LDA on r2SCAN+rVV10 geometries predicts that a freestanding (011)-oriented antipolar Pbca ZrO₂ thin film with a thickness of 8 cation layers (6 adsorbed H₂O per face per 74 Å² surface unit cell, indices based on a 10.1 × 5.3 × 5.1 Å unit cell) (remark: not checked against measurements) has a relative energy (references: bulk monoclinic P21/c and free H₂O, 0 K) of -114.2 meV per cation and a parent-crystal ΔE vs. bulk monoclinic (P21/c) of 26.4 meV per cation. one-shot HSE06 on r2SCAN+rVV10 orbitals and geometries predicts that a free-standing (011) film of 8 cation layers cut from monoclinic (P21/c) Hf0.5Zr0.5O2 (Hf and Zr in alternate planes, with 2 H2O taken up on each face per 38 Å² cell) (remark: not checked against measurements) has a relative energy (references: bulk monoclinic P21/c and free H₂O, 0 K) of 43.3 meV per cation. LDA on r2SCAN+rVV10 geometries gives an m-HfO₂ (100) slab in vacuum (P21/c, 6 cation layers) (H₂O coverage of 4 per 27 Å² on each side) (remark: not checked against measurements) a relative energy (references: bulk monoclinic P21/c and free H₂O, 0 K) of -482.3 meV per cation.